low-density a-InGaZnO₄ model with ρ = 4.75 g·cm⁻³, Ga atom (bonded to 4 O at 1.83 to 1.93 Å), defect-free, melt-quenched sample 2
functional: r2SCAN meta-GGA
remark: such values missed their lab check; a learned potential made the glass
quadrupole interaction constant C_Q of the ⁷¹Ga nucleus: 23.7 MHz
ηQ: 0.50